Computed values

Al2TaC2 (space group C2/c) by r²SCAN -> ΔHf -0.04 eV/atom
MgNiC2O6 (space group R-3) by LAK (remark: doubtful: it includes the strain energy of another functional's geometry) -> ΔHf -1.95 eV/atom
TiMn2Te6 (space group C2/m) by rev-vdW-DF2 -> ΔHf -0.35 eV/atom
Hf2 Pd1 Sb3 (space group P-4m2) by PET-OMat-S (machine-learned potential) -> ΔHf -0.47 eV/atom